First-principles data

formula	case	theory	remark	minimum N-Mo internuclear distance [Å]	net Bader charge of the N solute atom [e]	extra boundary-normal displacement of the grains compared with the clean boundary (positive = expansion) [Å]
N at the Σ7(321)[-111] symmetric tilt GB in bcc Mo	interstitial, 5.38 solute atoms per nm²	r²SCAN	the solute changed the boundary's structure	2.08	-1.52	0.25